Calculated properties

formula & system & theory & remark & differential reaction energy per molecule between coverages of 0 and 0.7 nm⁻² [eV] & differential reaction energy per molecule between coverages of 0.7 and 1.3 nm⁻² [eV] & differential reaction energy per molecule between coverages of 1.3 and 2 nm⁻² [eV] & differential reaction energy per molecule between coverages of 2 and 2.7 nm⁻² [eV] & differential reaction energy per molecule between coverages of 2.7 and 3.4 nm⁻² [eV] & differential reaction energy per molecule between coverages of 3.4 and 4 nm⁻² [eV] \\
\hline
clean copper (111) surface & inhibitor layer of pyridine (bound by pyridine → C5H4N* + ½ H2), supercell area of 1.48 nm² & r2SCAN+rVV10 & this method missed its lab check on layers' densities and losses & -0.44 & -0.48 & -0.42 & -0.33 & -0.30 & -0.29 \\